Simulation summary

At the DD-r2SCANH level, Na2SrPbI6 [R3] shows a computed energy band gap of 5.2 eV. At the r2SCAN+SOC level, Cu2HgGeSe2Te2 [Fmm2] (under biaxial strain of +1.6% in the (010) plane) shows an electronic density of states near the Fermi level (within about 0.2 eV) of 0.073 states/eV per atom.